Calculated properties

ωB97M-V//ωB97X-D3(BJ) run on the gas-phase dissociative ionization e⁻ + Ru(C2H4)(CO)3 → Ru(C2H4)(CO)2 + CO⁺ + 2 e⁻ (remark: not checked against measurements) finished: Eth (thermochemical, 0 K) = 15.68 eV
PBE0-D3(BJ)//ωB97X-D3(BJ) run on gas-phase dissociative ionization e⁻ + B(CH2Ph)Cl2 → BCl2 + CH2Ph⁺ + 2 e⁻ (remark: not checked against measurements) finished: Eth (thermochemical, 0 K) = 11.08 eV
ωB97M-V//ωB97X-D3(BJ) run on electron-impact dissociative attachment of MoCl3I gas forming MoCl2I and Cl⁻ (remark: not checked against measurements) finished: Eth (thermochemical, 0 K) = -0.24 eV
CCSD(T)//ωB97X-D3(BJ) run on gas-phase dissociative electron attachment e⁻ + SiH2(NEt2) → SiH2⁻ + NEt2 (remark: not checked against measurements) finished: Eth (thermochemical, 0 K) = 1.86 eV
PBE0-D3(BJ)//ωB97X-D3(BJ) run on the gas-phase dissociative electron attachment e⁻ + ZnH(NHtBu) → ZnH + NHtBu⁻ (remark: not checked against measurements) finished: Eth (thermochemical, 0 K) = 2.59 eV
ωB97M-V//ωB97X-D3(BJ) run on gas-phase dissociative ionization e⁻ + AlCl2(dmae) → AlCl2⁺ + dmae + 2 e⁻, dmae: 2-dimethylaminoethoxo (remark: not checked against measurements) finished: Eth (thermochemical, 0 K) = 13.93 eV
r²SCAN-D4//ωB97X-D3(BJ) run on electron-impact dissociative attachment of SiF(NCO) gas forming Si(NCO) and F⁻ (remark: not checked against measurements) finished: Eth (thermochemical, 0 K) = 2.93 eV
r²SCAN-D4//ωB97X-D3(BJ) run on the gas-phase dissociative ionization e⁻ + SnMe2(vinyl) → SnMe2⁺ + C2H3 + 2 e⁻ (remark: not checked against measurements) finished: Eth (thermochemical, 0 K) = 9.52 eV
B2GP-PLYP-D3(BJ)//ωB97X-D3(BJ) run on the gas-phase ion-pair formation e⁻ + SnMeF → SnMe⁺ + F⁻ + e⁻ (remark: not checked against measurements) finished: Eth (thermochemical, 0 K) = 8.43 eV
r²SCAN-D4//ωB97X-D3(BJ) run on the gas-phase dissociative electron attachment e⁻ + MgCl(OiPr) → Mg(OiPr) + Cl⁻ (remark: not checked against measurements) finished: Eth (thermochemical, 0 K) = 1.14 eV
r²SCAN-D4//ωB97X-D3(BJ) run on gas-phase dissociative ionization e⁻ + C6HF5 → C6HF4⁺ (SMILES Fc1[c]cc(F)c(F)c1F) + F + 2 e⁻, parent molecule: pentafluorobenzene finished: Eth (thermochemical, 0 K) = 14.43 eV
B2GP-PLYP-D3(BJ)//ωB97X-D3(BJ) run on gas-phase dissociative ionization e⁻ + TiMeF2 → TiF2⁺ + CH3 + 2 e⁻ (remark: not checked against measurements) finished: Eth (thermochemical, 0 K) = 10.60 eV
CCSD(T)//ωB97X-D3(BJ) run on EI fragmentation GaF2(NH2) + e⁻ → [NH2]⁺ + GaF2 + 2e⁻ (gas phase) (remark: not checked against measurements) finished: Eth (thermochemical, 0 K) = 14.94 eV
PBE0-D3(BJ)//ωB97X-D3(BJ) run on EI fragmentation SnF(OH) + e⁻ → [OH]⁺ + SnF + 2e⁻ (gas phase) (remark: not checked against measurements) finished: Eth (thermochemical, 0 K) = 16.96 eV
PBE0-D3(BJ)//ωB97X-D3(BJ) run on PFBr⁺ formation from gas-phase PFBr2 (e⁻ + PFBr2 → PFBr⁺ + Br + 2e⁻) (remark: not checked against measurements) finished: Eth (thermochemical, 0 K) = 11.48 eV
CCSD(T)//ωB97X-D3(BJ) run on gas-phase ion-pair formation e⁻ + HfMeF → HfMe⁺ + F⁻ + e⁻ (remark: not checked against measurements; the spin-orbit correction may lower a closed shell slightly too much) finished: Eth (thermochemical, 0 K) = 10.03 eV